Calculations on AlH(CH3)2 adsorbed on the PF3-precovered Al-terminated RuAl(100) surface (1.9 PF3/nm²) (in-plane cell area 1.07 nm²) with rev-vdW-DF2 (remark: it may split as it lands) yield a shortest Al(adsorbate)–Al(surface) bond length of 2.61 angstrom, a shortest Al–Ru bond length between adsorbate and surface of 2.65 angstrom, a shortest C–Al bond length between adsorbate and surface of 2.21 angstrom, a shortest H–Al bond length between adsorbate and surface of 1.74 angstrom, a longest intra-adsorbate Al-C bond length of 2.13 angstrom and a r(Al–H) within the adsorbate of 1.77 angstrom. Calculations on [Cu(H2O)6]²⁺ + C8H4O4²⁻ = [Cu(C8H4O4)(H2O)5] + H2O (aqueous) (ligand, in any protonation state: phthalate) with ωB97M-V/C-PCM//B3LYP-D4 with no outer waters (remark: the same calculation in ωB97M-V/SMD missed its lab check) yield a lg K for complex formation at 25 °C of 22.1.